{"formula": "cubic In₂Pb", "sg": "Fm3̄m", "xc": "vdW-DF-cx", "average volume per atom [Å³/atom]": 32.7}
{"formula": "tetragonal Y₂Pt₄ZnIn₃", "sg": "P4̄m2", "xc": "SevenNet-0 (machine-learned potential)", "average volume per atom [Å³/atom]": 20.9}
{"formula": "cubic La₃RuSn", "sg": "Pm3̄m", "xc": "r2SCAN meta-GGA", "average volume per atom [Å³/atom]": 32.0}
{"formula": "monoclinic Pt₂Ni₃Al₅", "sg": "C2/m", "case": "-1.5% biaxial strain in the (001) plane", "xc": "PET-OMAD-S (machine-learned potential)", "average volume per atom [Å³/atom]": 12.6}
{"formula": "monoclinic TiNb₄N₅", "sg": "C2/m", "case": "at 12 GPa", "xc": "PET-OMat-S (machine-learned potential)", "average volume per atom [Å³/atom]": 10.4}
{"formula": "trigonal SrCoPdO₆", "sg": "P3̄1m", "xc": "BEEF-vdW", "average volume per atom [Å³/atom]": 13.7}
{"formula": "tetragonal Al₂SSe₂", "sg": "I4₁md", "case": "-2.4% uniaxial strain along [110]", "xc": "r2SCAN meta-GGA", "average volume per atom [Å³/atom]": 27.2}
{"formula": "trigonal Na₂PtC₆N₆", "sg": "P3̄1m", "case": "+1% biaxial strain in the (0001) plane", "xc": "HSE06 hybrid DFT", "average volume per atom [Å³/atom]": 17.6}
{"formula": "BaSrAs2O6", "sg": "Cm", "xc": "DFT (PBEsol)", "average volume per atom [Å³/atom]": 14.4}
{"formula": "tetragonal BaAl₂S₄", "sg": "I422", "xc": "vdW-DF2", "average volume per atom [Å³/atom]": 27.3}
{"formula": "orthorhombic GaAl₅As₆", "sg": "Pmm2", "xc": "GFN1-xTB (tight binding)", "average volume per atom [Å³/atom]": 22.0}
{"formula": "cubic CsVCl₆", "sg": "F4̄3m", "xc": "LDA+SOC", "average volume per atom [Å³/atom]": 27.4}